DFT results

## interstitial H near the interface of amorphous Al2O3 on bixbyite In2O3(001), 2.6 Å into the bixbyite In2O3 from interface 2, bonded to 1 O at charge +1, bonded to 1 In at charge -1
TASK results
remark: one site in one model; a metastable level in HSE06; the same calculation in HSE06 missed its lab check
E(0/-1) − EV in bixbyite In2O3: 1.63 eV